Calculated properties

Q: What does EAM (force field) give for hcp rhenium in P6_3/mmc, #194 (+2.4% biaxial strain in (0001), no Poisson relaxation)?
A: The strain energy is 46.65 meV atom⁻¹ and the average in-plane normal stress (+ tensile, − compressive) is 20.35 GPa.

Q: What does revPBE+D3(BJ) give for lanthanum aluminum germanide in I4_1md, #109 (+1.2% equibiaxial strain in (001))?
A: The strain energy is 3.010 meV atom⁻¹ and the average in-plane normal stress (+ tensile, − compressive) is 1.638 GPa.

Task: estimate the DFT-PBEsol result for indium phosphide (+2% strain along the [111] axis, no transverse cell relaxation).
Answer: strain energy 3.595 meV atom⁻¹ and uniaxial stress (+ tensile, − compressive) 2.394 GPa

Q: What does MACE-MPA-0 (machine-learned potential) give for zinc-blende Sn0.5Ge0.5 (-1.6% equibiaxial strain in (001))?
A: The strain energy is 2.844 meV atom⁻¹ and the average in-plane normal stress (+ tensile, − compressive) is -1.020 GPa.

Q: What does GFN1-xTB (tight binding) give for zinc-blende beryllium telluride (+1% strain along the [111] axis, no transverse cell relaxation)?
A: The strain energy is 1.254 meV atom⁻¹ and the uniaxial stress (+ tensile, − compressive) is 1.846 GPa.

Q: What does DFT-PBEsol give for Cs2PbCl6 in Fm-3m (-1.2% biaxial strain in the (001) plane)?
A: The strain energy is 0.517 meV atom⁻¹ and the average in-plane normal stress (+ tensile, − compressive) is -0.226 GPa.

Q: What does BKS (force field) give for beta-cristobalite silica in I-42d, #122 (-1.5% equibiaxial strain in (110))?
A: The strain energy is 1.809 meV atom⁻¹ and the average in-plane normal stress (+ tensile, − compressive) is -1.017 GPa.

Task: estimate the rigid-ion Morse (force field) result for ordered Mg0.75Zn0.25O in I4/mmm, #139 (+3.6% equibiaxial strain in (001)).
Answer: strain energy 21.21 meV atom⁻¹ and average in-plane normal stress (+ tensile, − compressive) 9.111 GPa

Q: What does GFN1-xTB (tight binding) give for α-tin (under uniaxial strain of -0.8% in the [110] direction)?
A: The strain energy is 0.413 meV atom⁻¹ and the uniaxial stress (+ tensile, − compressive) is -0.459 GPa.

Q: What does SCC-DFTB (tight binding) give for hexagonal diamond Si in P63/mmc (+2% biaxial strain in the (0001) plane)?
A: The strain energy is 11.11 meV atom⁻¹ and the average in-plane normal stress (+ tensile, − compressive) is 4.252 GPa.

Q: What does DFT-r2SCAN give for B2NAs in P-4m2, #115 (+2% equibiaxial strain in (001))?
A: The strain energy is 10.06 meV atom⁻¹ and the average in-plane normal stress (+ tensile, − compressive) is 8.372 GPa.

Q: What does PET-OMAD-S (machine-learned potential) give for B1 niobium carbide (under uniaxial strain of -1.2% in the [110] direction)?
A: The strain energy is 1.567 meV atom⁻¹ and the uniaxial stress (+ tensile, − compressive) is -3.786 GPa.